Simulation summary

With DD-PBE0 on HSE06 geometries, we obtain for a Sc dopant on a Ga site neighboring a Fe dopant on a Ga site in gallium nitride (GaN) (charge +1, spin 2, about C1 symmetry, nucleus: Ga with 4 N at 1.93 to 2.00 Å, 3.18 Å from the atom with the most spin) (remark: the isotropic part lacks core polarization) an isotropic hf interaction constant a of ⁶⁹Ga of 16.4 MHz and an anisotropic part (A∥ − a_iso)/2 of the ⁶⁹Ga hyperfine interaction of 1.59 MHz.

With DFT-HSE06, we obtain for a Fe dopant on a Ga site neighboring a F dopant on an O site in beta-gallium(III) oxide (C2/m) (charge 0, spin 2, on the O site with 3 Ga at a mean 1.91 Å and the Ga site with 6 O at a mean 2.00 Å, about C1 symmetry, nucleus: Ga with 4 O at 1.82 to 1.87 Å, 3.3 Å from the atom with the most spin) (remark: the isotropic part lacks core polarization) an isotropic hf interaction constant a of ⁶⁹Ga of 7.59 MHz and an anisotropic part (A∥ − a_iso)/2 of the ⁶⁹Ga hyperfine interaction of 0.61 MHz.

With DFT-HSE06, we obtain for As on Ga's site next to Ga on As's site in zinc-blende GaAs (F-43m) (charge -1, spin 1/2, about C3v symmetry, nucleus: Ga with 3 Ga at 2.39 Å and 1 As at 2.49 Å, part of the defect, 4.03 Å from the atom with the most spin) (remark: this charge is never the stable one; the isotropic part lacks core polarization) an isotropic hf interaction constant a of ⁶⁹Ga of -20.4 MHz and an anisotropic part (A∥ − a_iso)/2 of the ⁶⁹Ga hyperfine interaction of 9.38 MHz.